DFT results

1. Ca3HfZr2N6 (calcium hafnium zirconium nitride) in C2/m, No. 12: PBEsol V/N 12.9 Å³/atom
2. ZrPtS3Te in P3m1, No. 156, -1% biaxial strain in the (0001) plane: rVV10 V/N 23.2 Å³/atom
3. AgNiP (silver nickel phosphide) in P-6m2, No. 187: HSE06 V/N 14.7 Å³/atom
4. ordered Sn0.25Si0.25Ge0.5 in Pm, No. 6, +1% uniaxial strain along [010]: PET-OMAD-S (machine-learned potential) (remark: without LO-TO splitting) maximum zone-center phonon frequency (no LO-TO splitting) 369 cm⁻¹
5. BeO in P42/mnm, +1.5% uniaxial strain along [100]: r²SCAN+D3(BJ) lowest ω_opt(Γ) (< 0 if imaginary) 189.5 cm⁻¹, mean electronic dielectric constant ε∞ 2.889, long-wavelength refractive index n∞ averaged over polarisation directions 1.700; vs lab value: unstrained BeO (P63mc): refractive index = 1.718 (powder, fired at 1700 C); unstrained BeO (alpha, P63mc): electronic permittivity = 3 (300 K, approximate)
6. HfZrIn intermetallic in P4/nmm, No. 129: HSE06 calculated bandgap 0.00 eV
7. YZrB4 (yttrium zirconium boride) in P6/mmm, No. 191: HSE06 bulk modulus 208 GPa
8. V3RuN in Pm-3m: PET-OMAD-S (machine-learned potential) ΔEf -0.66 eV atom⁻¹